Calculated properties

## L12 TaRh3 [Pm-3m], Al substituting for Rh, 3.7% Al
r2SCAN results
N(E) within ~0.4 eV of EF: 0.517 states/eV per atom

## Ca2CuO3 [Immm], Mg substituting for Ca, 1 in 10
HSE06 results
N(E) within ~0.4 eV of EF: 0.097 states/eV per atom

## AgSrO2 [P4/mmm]
rev-vdW-DF2 results
N(E) within ~0.4 eV of EF: 0.165 states/eV per atom

## IrMg4Ca [Pmma], Ca_Ir[0], 24 atoms/cell
PBEsol results
N(E) within ~0.4 eV of EF: 0.579 states/eV per atom